| formula | case | method | calculated band gap [eV] |
|---|---|---|---|
| GeTe2 | (001)-oriented slab, about 12 Å thick, with selenium in place of the outermost tellurium | BEEF-vdW | 0.46 |